Computed values

tetragonal PtIrRh in I4mm / DFT-r2SCAN / Rh–Ir nearest-neighbor distance 2.65 Å / nearest-neighbour spacing d(Pt–Pt) 2.73 Å
monoclinic Sn3Ca5Br in C2/m / DFT-r2SCAN / Ca–Br nearest-neighbor distance 2.93 Å / nearest-neighbour spacing d(Sn–Sn) 3.11 Å / Ca–Sn nearest-neighbor distance 3.14 Å